Computed values

We ran HSE06 (partly with r2SCAN force constants) + T-matrix and Boltzmann transport on a fluorine-on-oxygen substitution in monoclinic zirconia (1×10²⁰ defects per cm³ of charge +1 on 3-coordinated O sites, excluding scattering by free carriers, axes a, b, c in order of increasing length) (remark: the same calculation in r2SCAN missed its lab check on dopants that give free carriers; the defect's scattering is probably a little low; the host's anharmonic force constants fit less well than usual) and found that its κL along b at room temperature is 11.3 W/mK.
We ran r2SCAN with HSE06 band edges on P on Mg's site in MgZn3Se4 [P-43m] (an ordered alloy) (remark: a charge may not be stable; the host's gap may be too narrow) and found that its charge-state transition level (+2/+1) referenced to the VBM is 0.60 eV and its charge-state transition level (+2/+1) under the CBM is 2.03 eV.
When a shorted capacitor of polar (Pca21) Hf0.5Zr0.5O2 (001) between Ti-ended TiN(111) electrodes (8 cation planes thick, ordered alloy, rock-salt TiN strained to fit the film, abrupt single-domain model, polarization counted from cubic fluorite, with 1 O added for each outermost cation at its top interface, polarized away from the top interface) is calculated with PBEsol on r2SCAN+rVV10 geometries (remark: not checked against measurements; the film became distorted at an interface), the normal component of the electric field within the film (negative if directed against the polarisation) is -5.9 MV/cm.
When a pair made of a fluorine-on-oxygen substitution and an aluminum-on-silicon substitution in zircon-type hafnium silicate (charge +1, spin 1/2, about C1 symmetry, nucleus: Si with 4 O at 1.63 Å, 3.28 Å from the atom with the most spin) is calculated with DFT-HSE06 (remark: the isotropic part lacks core polarization), the eigenvalue of A(²⁹Si) closest to zero is 1.62 MHz, the intermediate-magnitude principal value of the ²⁹Si hyperfine tensor is 2.47 MHz and the ²⁹Si HF tensor principal value Aii (largest in magnitude) is 2.73 MHz.
When the recoil ejection of SiF from the surface of initially bare Si(100), with buckled dimers (p(2×2)), then modified (added F: 5.1 per nm²) (kick along the outward normal to the group SiF as a whole, which has 3 Si-Si bonds to the surface and whose Si lies 1.51 Å below the highest atom, 1.18 nm² cell at 0 K) is calculated with r2SCAN+rVV10 on r2SCAN geometries (remark: the same calculation in r2SCAN missed its lab check on differences between elements' cohesive energies), the ΔE for removal of neutral SiF to infinity (all atoms frozen) is 6.32 eV.
We ran PBEsol on r2SCAN geometries on the recoil ejection of O from the surface of bare tetragonal SrTiO3(001), TiO2-ended (kick along the outward normal to the O atom, which has 2 O-Sr and 2 O-Ti bonds to the surface and is outermost, 1.21 nm² cell at 0 K) (remark: not checked against measurements) and found that its rigid dissociation energy for loss of neutral O (no atoms relaxed) is 9.06 eV.
We ran G0W0@ωB97X-D3(BJ)//ωB97X-D3(BJ) on gaseous MoCl3(OEt) (name: trichloro(ethoxo)molybdenum) (remark: not checked against measurements) and found that its binding energy of occupied level 7, counted from the highest, with levels of like energy grouped is 12.3 eV, its binding energy of occupied level 8, counted from the highest, with levels of like energy grouped is 12.4 eV, its binding energy of occupied level 9, counted from the highest, with levels of like energy grouped is 12.7 eV, its binding energy of occupied level 10, counted from the highest, with levels of like energy grouped is 12.7 eV, its binding energy of occupied level 11, counted from the highest, with levels of like energy grouped is 12.8 eV and its binding energy of occupied level 12, counted from the highest, with levels of like energy grouped is 13.3 eV.
We ran r2SCAN+rVV10 on a lone Re ad-atom on Pt(111) (remark: this method missed its lab check on barriers) and found that its Ea for hopping along the fast-diffusion direction is 0.411 eV.